First-principles data

formula & space group & case & functional & result \\
\hline
PdSiSe$_{3}$ & C2/m, no. 12 & - & HSE06 hybrid DFT & calculated smallest direct gap 2.104 eV \\
InGa6As5Bi2 & Imm2 & +2.25% biaxial strain in the (001) plane & DFT (PBEsol) & average volume per atom 26.4 Å³/atom \\